Calculated properties

We ran transition-state theory on rev-vdW-DF2//r2SCAN+rVV10 on the reaction Hf(NO3)4 → HfN4O12* (with its ring open) at a full inhibitor layer of (dimethylamino)trimethylsilane (bound by SiMe3(NMe2) → SiC5H14N* + ½ H2; 2.0 per nm²) on clean W(110) (in-plane cell area 1.48 nm², pressure of the gas 10 Pa) (remark: not checked against measurements; an upper limit; other bonds change too; the adsorbed precursor is ionized, so this holds only at about one per cell; the inhibitors move aside, over an unknown barrier; with estimated vibrations) and found that its log10 of the net rate per site in s⁻¹, ignoring competing reactions (150 °C) is 4.1, its log10 of the net rate per site in s⁻¹, ignoring competing reactions (250 °C) is 4.0 and its log10 of the net rate per site in s⁻¹, ignoring competing reactions (350 °C) is 4.0.

When the reaction [C4H7O]* + Ru(tmm)(CO)3 → [C4H7O]Ru(tmm)(CO)2* + CO (Ru(tmm)(CO)3 = tricarbonyl(trimethylenemethane)ruthenium) at a full inhibitor layer of butanal (bound by butanal → C4H7O* + ½ H2; 5.9 per nm²) on bare Mo(110) (1.54 nm² cell, gas at 10 Pa) is calculated with transition-state theory on r2SCAN+rVV10 (remark: not checked against measurements; a structure isn't fully relaxed; from a constrained structure, not a true saddle; the final products' energy is unknown; with estimated vibrations), the log10 of the net rate per site in s⁻¹, ignoring competing reactions (150 °C) is -55.9, the log10 of the net rate per site in s⁻¹, ignoring competing reactions (250 °C) is -45.8 and the log10 of the net rate per site in s⁻¹, ignoring competing reactions (350 °C) is -38.9.

When the reaction [C2H3O2]* + Hf(MeCp)2Me2 → Me* + [C2H3O2]Hf(MeCp)2Me (Hf(MeCp)2Me2 = dimethylbis(methylcyclopentadienyl)hafnium) at a full inhibitor layer of acetic acid (bound by AcOH + NH2* → C2H3O2* + NH3; 4.3 per nm²) on amorphous Si3N4 with 4.3 NH2 and 4.3 NH per 100 Å² of surface (in-plane cell area 1.16 nm², pressure of the gas 10 Pa) is calculated with transition-state theory on r2SCAN+rVV10 (remark: not checked against measurements; an unconfirmed saddle; its edge-sharing tetrahedra may be unusually reactive; one patch of a glass that a learned potential made; the slab has a lower form; with estimated vibrations), the log10 of the net rate per site in s⁻¹, ignoring competing reactions (150 °C) is -22.6, the log10 of the net rate per site in s⁻¹, ignoring competing reactions (250 °C) is -18.9 and the log10 of the net rate per site in s⁻¹, ignoring competing reactions (350 °C) is -16.4.

When the reaction Hf(NEtMe)4 → C12H31HfN4* + H* (by C-H scission; Hf(NEtMe)4 = tetrakis(ethylmethylamido)hafnium) at a full inhibitor layer of butanethiol (bound by BuSH → C4H9S* + ½ H2; 5.7 per nm²) on clean Ru(0001) (in-plane cell area 1.57 nm², pressure of the gas 10 Pa) is calculated with transition-state theory on r2SCAN+rVV10 (remark: not checked against measurements; from a constrained structure, not a true saddle; the final products' energy is unknown; with estimated vibrations), the log10 of the net rate per site in s⁻¹, ignoring competing reactions (150 °C) is -66.8, the log10 of the net rate per site in s⁻¹, ignoring competing reactions (250 °C) is -55.3 and the log10 of the net rate per site in s⁻¹, ignoring competing reactions (350 °C) is -47.5.

We ran transition-state theory on optB88-vdW//r2SCAN+rVV10 on the reaction O-H* + TiCl4 → O-TiCl3* + HCl on methylated amorphous SiO2 (a model of SiOCH), with 2.8 Si-CH3 and 1.4 OH per nm² (1.45 nm² cell, gas at 10 Pa) (remark: r2SCAN+rVV10 missed its lab check on sticking probabilities; one patch of a glass that a learned potential made; the slab may have a lower form) and found that its log10 of the net rate per site in s⁻¹, ignoring competing reactions (150 °C) is 1.7, its log10 of the net rate per site in s⁻¹, ignoring competing reactions (250 °C) is 1.3, its log10 of the net rate per site in s⁻¹, ignoring competing reactions (350 °C) is 1.1 and its log10 of the net rate per site in s⁻¹, ignoring competing reactions (450 °C) is 0.9.

When the reaction Ru(PhEt)(Et-chd) → Ru(PhEt)* + Et-chd* (Ru(PhEt)(Et-chd) = (1-ethyl-1,4-cyclohexadiene)(ethylbenzene)ruthenium) at a full inhibitor layer of 3-hexyne (bound by hexyne → C6H9* + ½ H2; 2.8 per nm²) on clean TiN(100) (in-plane cell area 1.78 nm², pressure of the gas 10 Pa) is calculated with transition-state theory on optB88-vdW//r2SCAN+rVV10 (remark: not checked against measurements; from a constrained structure, not a true saddle; the final products' energy is unknown; with estimated vibrations), the log10 of the net rate per site in s⁻¹, ignoring competing reactions (150 °C) is -39.8, the log10 of the net rate per site in s⁻¹, ignoring competing reactions (250 °C) is -32.4 and the log10 of the net rate per site in s⁻¹, ignoring competing reactions (350 °C) is -27.4.

We ran transition-state theory on optB88-vdW//r2SCAN+rVV10 on the reaction O-[C4H12NSi]* + Ru(EtCp)2 → O-Ru(EtCp)* + [C4H12NSi]EtCp (Ru(EtCp)2 = bis(ethylcyclopentadienyl)ruthenium) at a full inhibitor layer of bis(dimethylamino)dimethylsilane (bound by SiMe2(NMe2)2 + H* → SiC4H12N* + C2H7N; 1.4 per nm²), less one molecule per cell, on model native oxide of Cu: Cu2O(100), bridging OH coverage 5.6 per nm² (in-plane cell area 1.43 nm², pressure of the gas 10 Pa) (remark: not checked against measurements; from a constrained structure, not a true saddle; the final products' energy is unknown; with estimated vibrations) and found that its log10 of the net rate per site in s⁻¹, ignoring competing reactions (150 °C) is -42.1, its log10 of the net rate per site in s⁻¹, ignoring competing reactions (250 °C) is -32.8 and its log10 of the net rate per site in s⁻¹, ignoring competing reactions (350 °C) is -27.6.

We ran transition-state theory on HSE06-D3(BJ)//r2SCAN+rVV10 on the reaction O-H* + Ru(tmm)(CO)3 → O-Ru(CO)3(tmm·H)* (Ru(tmm)(CO)3 = tricarbonyl(trimethylenemethane)ruthenium) on amorphous HfO2 surface bearing 6.7 OH groups per nm² (in-plane cell area 1.19 nm², pressure of the gas 10 Pa) (remark: r2SCAN+rVV10 missed its lab check on sticking probabilities; one patch of a glass that a learned potential made; the product can fall back, so it assumes a further step that takes 1 s) and found that its log10 of the net rate per site in s⁻¹, ignoring competing reactions (150 °C) is -8.7, its log10 of the net rate per site in s⁻¹, ignoring competing reactions (250 °C) is -9.8, its log10 of the net rate per site in s⁻¹, ignoring competing reactions (350 °C) is -10.5 and its log10 of the net rate per site in s⁻¹, ignoring competing reactions (450 °C) is -11.1.

When the reaction MoOF4 → MoOF3* + F* at a full inhibitor layer of (dimethylamino)trimethylsilane (bound by SiMe3(NMe2) + H* → SiC3H9* + C2H7N; 2.7 per nm²), less one molecule per cell, on amorphous Al2O3 surface bearing 7.2 OH groups per nm² (in-plane cell area 1.11 nm², pressure of the gas 10 Pa) is calculated with transition-state theory on HSE06-D3(BJ)//r2SCAN+rVV10 (remark: not checked against measurements; no saddle was found; one patch of a glass that a learned potential made; the product can fall back, so it assumes a further step that takes 1 s; the products lie above the transition state; the slab has a lower form; with estimated vibrations), the log10 of the net rate per site in s⁻¹, ignoring competing reactions (250 °C) is -5.0, the log10 of the net rate per site in s⁻¹, ignoring competing reactions (400 °C) is -6.6 and the log10 of the net rate per site in s⁻¹, ignoring competing reactions (550 °C) is -7.9.

When the reaction [C2H3O2]* + MoCl5 → Cl* + [C2H3O2]MoCl4* at a full inhibitor layer of acetic acid (bound by AcOH + OH* → C2H3O2* + H2O; 5.7 per nm²), less one molecule per cell, on wurtzite CoO(0001) with 5.7 bridging OH per nm² (a model of native cobalt oxide) (in-plane cell area 1.40 nm², pressure of the gas 10 Pa) is calculated with transition-state theory on rev-vdW-DF2//r2SCAN+rVV10 (remark: not checked against measurements; from a constrained structure, not a true saddle; its electronic state is in doubt; other bonds change too; the product can fall back, so it assumes a further step that takes 1 s; this method nearly closes the oxide's gap; with estimated vibrations), the log10 of the net rate per site in s⁻¹, ignoring competing reactions (250 °C) is -7.6, the log10 of the net rate per site in s⁻¹, ignoring competing reactions (400 °C) is -8.9 and the log10 of the net rate per site in s⁻¹, ignoring competing reactions (550 °C) is -9.7.

We ran transition-state theory on HSE06-D3(BJ)//r2SCAN+rVV10 on the reaction C5H7O2* + H2 → Hacac + H* at a full inhibitor layer of acetylacetone (enol) (bound by Hacac + OH* → C5H7O2* + H2O; 3.0 per nm²) on hydroxylated monoclinic ZrO2(-111), with 4.5 bridging OH per nm² (1.33 nm² cell, gas at 10 Pa) (remark: r2SCAN+rVV10 missed its lab check on layers' densities and losses; the loss may only thin the layer) and found that its log10 of the net rate per site in s⁻¹, ignoring competing reactions (150 °C) is -23.9, its log10 of the net rate per site in s⁻¹, ignoring competing reactions (250 °C) is -18.7, its log10 of the net rate per site in s⁻¹, ignoring competing reactions (350 °C) is -15.2 and its log10 of the net rate per site in s⁻¹, ignoring competing reactions (450 °C) is -12.7.

We ran transition-state theory on rev-vdW-DF2//r2SCAN+rVV10 on the reaction [C5H7O2]* + Ta(NMe2)5 → NMe2* + [C5H7O2]Ta(NMe2)4* (Ta(NMe2)5 = pentakis(dimethylamido)tantalum) at a full inhibitor layer of acetylacetone (enol) (bound by Hacac → C5H7O2* + ½ H2; 2.7 per nm²) on bare Cu(111) (1.48 nm² cell, gas at 10 Pa) (remark: not checked against measurements; a product has no bond to the surface, and might desorb; from a constrained structure, not a true saddle; with estimated vibrations) and found that its log10 of the net rate per site in s⁻¹, ignoring competing reactions (150 °C) is -13.7, its log10 of the net rate per site in s⁻¹, ignoring competing reactions (250 °C) is -11.4 and its log10 of the net rate per site in s⁻¹, ignoring competing reactions (350 °C) is -9.9.

We ran transition-state theory on optB88-vdW//r2SCAN+rVV10 on the reaction Ge-H* + HfCl4 → Ge-HfCl3* + HCl on H-terminated Si0.5Ge0.5(100)-(2×1) (one H per dimer atom) (in-plane cell area 1.22 nm², pressure of the gas 10 Pa) (remark: r2SCAN+rVV10 missed its lab check on sticking probabilities; one random arrangement of the alloy; with estimated vibrations) and found that its log10 of the net rate per site in s⁻¹, ignoring competing reactions (150 °C) is -9.8, its log10 of the net rate per site in s⁻¹, ignoring competing reactions (250 °C) is -7.8, its log10 of the net rate per site in s⁻¹, ignoring competing reactions (350 °C) is -6.5 and its log10 of the net rate per site in s⁻¹, ignoring competing reactions (450 °C) is -5.4.